DFT results

[rev-vdW-DF2] hydroxylated (101) face of α-cristobalite SiO2 with 4.9 OH nm⁻² present as single silanols, band of the Si-O stretch of OH bonded to In and Si (one mode per cell) at the reacting site after the step O-SiMe3* + InMe3 → O-InMe2* + SiMe4 (earlier: SiMe3(NMe2) binds at O-H and loses NMe2 as HNMe2), computational cell 1.6 nm² in area (remark: the product may have lower forms): average length of the stretching bonds = 1.672 angstrom
[DFT-PBEsol] β-Si3N4(0001) with 6.0 NH2 and 6.0 NH per nm², band of the O-C stretch of CH3 bonded to O (2 modes per cell) at the reacting site after the step N-H* + Si(nPr)(OMe)3 → N-Si(nPr)(OMe)2* + MeOH, 1.5 nm² cell (remark: the product may have lower forms): average length of the stretching bonds = 1.418 angstrom
[rev-vdW-DF2] Mo(110) with no preadsorbed species, band of the N-H stretch of NH bonded to C and two Mo (one mode per cell) at the reacting site after the step aniline → NHPh* + H* (aniline dissociates at a bond to H), computational cell 1.1 nm² in area (remark: the product may have lower forms): average length of the stretching bonds = 1.029 angstrom
[DFT-PBEsol] otherwise hydrogen-terminated Si(110) surface, band of the antisymmetric C-H stretch of CH3 bonded to Ga (4 modes per cell) at the reacting site after the step Ga(CH3)3(g) → Ga(CH3)2* + CH3* (at two bonded surface atoms (bare Si and bare Si)), computational cell 1.3 nm² in area (remark: the product may have lower forms): average length of the stretching bonds = 1.103 angstrom
[rev-vdW-DF2] OH-terminated amorphous InGaZnO4 (6.9 OH nm⁻²), band of the O-H stretch of hydrogen-bonded OH bonded to two Zn (one mode per cell) at the reacting site before the step O-H* + O-AlCl2* → (O)2AlCl* + HCl (earlier: AlCl3 monomer binds at O-H and loses Cl as HCl), computational cell 1.2 nm² in area (remark: one small patch, and a learned potential made the glass; other bonds also changed, which the equation doesn't show): average length of the stretching bonds = 0.985 angstrom
[rev-vdW-DF2] bare TiN(100) surface, band of the antisymmetric Hf-Cl stretch of Cl bonded to Hf and Ti (one mode per cell) at the reacting site after the step HfCl4 → HfCl3* + Cl*, computational cell 1.2 nm² in area (remark: the product may have lower forms): average length of the stretching bonds = 2.386 angstrom
[rev-vdW-DF2] Ru(0001) with no preadsorbed species, band of the C-C stretch of CH3 bonded to C (mixed with the rock of CH3 bonded to C; the higher in wavenumber of 2 such; one mode per cell) at the reacting site after the step AlMe2(OiPr) → AlMe(OiPr)* + Me*, computational cell 1.0 nm² in area (remark: the product may have lower forms): average length of the stretching bonds = 1.521 angstrom